Computed values

[HISS + one-dimensional multiphonon theory with HSE06 coupling] β-silicon nitride, Fe(i), net spin 3 μB at charge +1 and 2 μB at charge 0 (remark: other routes probably dominate; such values missed their lab check badly, and real capture can be far faster): direct multiphonon capture cross-section at 300 K (electron capture at charge +1) = 6.9e-19 cm²
[HISS + one-dimensional multiphonon theory with HSE06 coupling] monoclinic hafnium oxide (space group #14), S(O), on the O site with 3 Hf neighbours at a mean 2.08 Å, net spin 0 μB at charge +8 and 1 μB at charge +7 (remark: it has rearranged away from the named sites; the same atoms are lower as another defect; one charge is never the lowest (negative U); an unsure charge correction; the carrier changes its orbital on the way; one vibration describes it poorly; from an extrapolated curve; near or past the s-wave limit, so it only shows fast capture; such values missed their lab check badly, and real capture can be far faster): direct multiphonon capture cross-section at 300 K (electron capture at charge +8) = 4.8e-13 cm²
[r²SCAN + one-dimensional multiphonon theory with HSE06 coupling] 4H-SiC (space group P63mc), vacancy of C next to a vacancy of Si, on the hexagonal site of C and the quasi-cubic site of Si, net spin 0 μB at charge -2 and 1 μB at charge -3 (remark: one charge would lose its carrier to a band; such values missed their lab check badly, and real capture can be far faster): direct multiphonon capture cross-section at 300 K (electron capture at charge -2) = 1.4e-20 cm²